Computed values

ZnAl4O7 (space group C2/c, no. 15), point defect V_Al^{×} (site 2 of 2), 48 atoms/cell
functional: DFT (PBEsol)
remark: doubtful: the cell isn't fully relaxed
total magnetic moment per cell: 1 μ_B
maximum local spin moment: 0.597 μ_B

Pb3TiO5 (space group P21, no. 4), point defect Ag_Pb (site 2 of 3), 16.7% Ag substitution
functional: rMS-RPBEl
total magnetic moment per cell: 0.999 μ_B
maximum local spin moment: 0.421 μ_B

stishovite (SiO2) (space group P42/mnm), As substituting for Si, 1 in 8
functional: DFT (LDA)
remark: doubtful
total magnetic moment per cell: 0.499 μ_B
maximum local spin moment: 0.153 μ_B

KLi2SbSe4 (space group I-42m), Br substituting for Se, 1 in 16
functional: MS1
total magnetic moment per cell: 0.999 μ_B
maximum local spin moment: 0.175 μ_B

ordered ReSe₀.₅Te₁.₅ (space group P-1, #2), neutral Re on the Se site, cell size N_atoms = 36
functional: rVV10
remark: doubtful: the moment doesn't fit the electron count, so bands are partly filled on this k-mesh
total magnetic moment per cell: 1.166 μ_B
maximum local spin moment: 0.812 μ_B

ordered Sn0.4375Ge0.5625 (space group P3m1, no. 156), point defect V_Ge^{×} (site 2 of 9), 48 atoms/cell
functional: DFT (LDA)
remark: doubtful
total magnetic moment per cell: 0.000 μ_B

Sr2SnO4 (strontium orthostannate) (space group Cmce, no. 64), point defect Ag_Sr, 1 of 8 replaced
functional: r2SCAN+D3(BJ)
total magnetic moment per cell: 1 μ_B
maximum local spin moment: 0.345 μ_B

NiBiF5 (space group C2/c, no. 15), point defect Cl_F (site 1 of 3), 1 of 20 replaced
functional: DFT (r2SCAN)
remark: not the ground state
total magnetic moment per cell: 8 μ_B
maximum local spin moment: 1.757 μ_B

BeCu2SiS4 (space group I-42m), I substituting for S, 1 in 20
functional: DFT (PBEsol)
total magnetic moment per cell: 1 μ_B
maximum local spin moment: 0.212 μ_B

Mg3Cd2Zn3S8 (space group Pm, no. 6), point defect In_Mg (site 3 of 3), 1 of 6 replaced
functional: r2SCAN+D4
remark: doubtful: the moment doesn't fit the electron count, so bands are partly filled on this k-mesh
total magnetic moment per cell: 0.704 μ_B
maximum local spin moment: 0.166 μ_B

3C-silicon carbide (space group F-43m, no. 216), point defect Cd_Si, 1 of 27 replaced
functional: DFT (r2SCAN)
total magnetic moment per cell: 2 μ_B
maximum local spin moment: 0.198 μ_B

InGa3Al4P8 (space group R3m, no. 160), point defect Ge_Al (site 2 of 4), 1 of 12 replaced
functional: DFT (PBEsol)
remark: doubtful
total magnetic moment per cell: 0.250 μ_B
maximum local spin moment: 0.037 μ_B

YSc3In2N6 (space group P-3m1, no. 164), point defect V_In^{×}, 36 atoms/cell
functional: SCAN+rVV10
remark: doubtful: the moment doesn't fit the electron count, so bands are partly filled on this k-mesh
total magnetic moment per cell: 1.939 μ_B
maximum local spin moment: 0.339 μ_B

GdCuOSe (space group P4/nmm, no. 129), point defect I_Se, 1 of 8 replaced
functional: hybrid DFT (HSE06)
remark: doubtful
total magnetic moment per cell: 56.5 μ_B
maximum local spin moment: 6.878 μ_B

Ga2BP3 (space group P3m1, no. 156), point defect V_B^{×} (site 1 of 2), 48 atoms/cell
functional: DFT (LDA)
remark: doubtful: the moment doesn't fit the electron count, so bands are partly filled on this k-mesh
total magnetic moment per cell: 0.536 μ_B
maximum local spin moment: 0.046 μ_B

spinel GeCu2O4 (space group I41/amd, no. 141), point defect Cl_O, 1 of 16 replaced
functional: DFT (PBEsol)
remark: doubtful: it relaxed to a cell whose proportions differ from the given one's by over 8%
total magnetic moment per cell: 0.059 μ_B
maximum local spin moment: 0.516 μ_B